| Crystal | Space group | Method | Result |
|---|---|---|---|
| ZnMg2O3 | #164 | PBE+D3(BJ) | mean electronic relative permittivity 3.665; long-wavelength refractive index (mean over directions) 1.914; birefringence (extraordinary less ordinary index) -0.018 |
| InZnScO4 | #160 | MACE-MPA-0+D3(BJ) (machine-learned potential) | bulk modulus 139 GPa |